Simulation summary

| Formula | Symmetry | System | Functional | Remark | ¹⁷⁷Hf HFC principal value Aii (lowest in magnitude) [MHz] | Intermediate-magnitude principal value of the ¹⁷⁷Hf hyperfine tensor [MHz] | Largest-magnitude principal value of the ¹⁷⁷Hf hyperfine tensor [MHz] |
|---|---|---|---|---|---|---|---|
| monoclinic HfO2 | - | C–Lu complex (C_{O}–Lu_{Hf}), charge 0, spin 1/2, on the O site with 3 Hf at a mean 2.08 Å, about C1 symmetry, nucleus: Hf with 7 O at 2.04 to 2.24 Å, 3.14 Å from the atom with the most spin | DFT-HSE06 | the isotropic part lacks core polarization | 22.3 | 22.8 | 27.6 |
| ordered Hf0.5Zr0.5O2 | Pc | Ga–Si complex (Ga_{Hf}–Si_{Hf}), polar orthorhombic phase, Hf and Zr in alternate (001) planes, charge 0, spin 1/2, about C1 symmetry, nucleus: Hf with 7 O at 2.10 to 2.27 Å, 3.61 Å from the atom with the most spin | DFT-HSE06 | a lower, rearranged state exists; the isotropic part lacks core polarization | -7.19 | -8.11 | -8.37 |